Computed values

[PET-OMat-S (machine-learned potential)] Ti2MoFe [P4/mmm]: E_f = -0.2 eV atom⁻¹
[MS1] orthorhombic FrPbBi intermetallic [No. 44] (remark: doubtful: it includes the strain energy of another functional's geometry): E_f = -0.3 eV atom⁻¹
[PBEsol] tetragonal TiMnRh2 intermetallic [No. 123]: E_f = -0.5 eV atom⁻¹
[HSE06] Sc2Cu2Sn [Cmmm] (remark: doubtful: it includes the strain energy of another functional's geometry): E_f = -0.4 eV atom⁻¹
[r²SCAN+D3(BJ)] monoclinic Hg2SeS [No. 11] (remark: doubtful): E_f = -0.2 eV atom⁻¹
[rev-vdW-DF2] trigonal Ga2TeSe [No. 156], isolated sheet, layer number N = 1: E_f = -0.4 eV atom⁻¹
[r2SCAN] tetragonal Cu4MnSe4 (copper manganese selenide) [No. 121]: E_f = -0.3 eV atom⁻¹
[r2SCAN] RuAsSe [P21/c]: E_f = -0.5 eV atom⁻¹
[LAK] Sr3Sn2GeF18 [R32] (remark: doubtful: it includes the strain energy of another functional's geometry): E_f = -3.4 eV atom⁻¹
[r2SCAN] Sc3Te2S2 [C2/m]: E_f = -1.8 eV atom⁻¹
[r²SCAN+D3(BJ)] Sn2PtSe5S [Cm]: E_f = -0.5 eV atom⁻¹
[HSE06] Sr4As2ClBr [P2/m]: E_f = -1.8 eV atom⁻¹
[BLYP] monoclinic Pb4Sr2Te3Se3 [No. 12] (remark: doubtful: it includes the strain energy of another functional's geometry): E_f = -1.0 eV atom⁻¹
[MS0] orthorhombic Ca2ScO3 (calcium scandium oxide) [No. 71] (remark: doubtful: it includes the strain energy of another functional's geometry): E_f = -3.0 eV atom⁻¹
[rev-vdW-DF2] BiSF [P3m1], sheet, 1 layer: E_f = -1.2 eV atom⁻¹
[SevenNet-0 (machine-learned potential)] monoclinic Zr2TaS6 (zirconium tantalum sulfide) [No. 12], isolated sheet, layer number N = 1 (remark: doubtful: it includes the strain energy of another functional's geometry): E_f = -1.3 eV atom⁻¹